Calculated properties

| crystal | case | method | remark | result |
|---|---|---|---|---|
| adsorbate-free Ru(0001) surface | ordered monolayer of the thiol C6H6S (R-SH → RS* + ½ H2, R = phenyl), 4.54 molecules per nm², 2 per cell | rev-vdW-DF2 | not checked against measurements | reaction energy per molecule (from the uncoated surface and the gas, negative if favourable) -2.43 eV; reaction energy per area (from the uncoated surface and the gas, negative if favourable) -11.0 eV/nm²; work function of the uncoated surface 5.33 eV |
| low-density a-InGaZnO4 model with ρ = 5.53 g·cm⁻³ | O atom (bonded to 1 In, 1 Ga and 2 Zn; 3.02 Å from the defect) at an O vacancy (charge 0; the missing O was bonded to 1 Ga and 3 Zn; nearest metals Zn at 1.7 Å, Ga at 1.8 Å, Zn at 2.2 Å, Zn at 3.3 Å and Zn at 3.5 Å) | r2SCAN | such values missed their lab check; a learned potential made the glass | quadrupole coupling C_Q of ¹⁷O -1.36 MHz; field-gradient asymmetry η 0.59 |
| α-cristobalite SiO2(101) slab bearing 4.9 single silanols (≡Si-OH) per square nanometer of surface | gain peak (mostly the bend of OH bonded to Mo and Si) in the infrared difference spectrum (after less before, reacting groups only, field normal to the surface, 20 cm-1 line width) of the step Mo(CO)6 → Mo(CO)5* + CO, 1.6 nm² cell | r²SCAN+rVV10 | not checked against measurements; the product may have lower forms | infrared intensity gained (per cell, as that of one line of the same height) 49 km/mol |
| SnF(OH)2⁻ + OH channel of dissociative attachment to SnF(OH)3 in the gas phase | - | CCSD(T)//ωB97X-D3(BJ) | not checked against measurements | thermochemical threshold energy at 0 K 0.45 eV |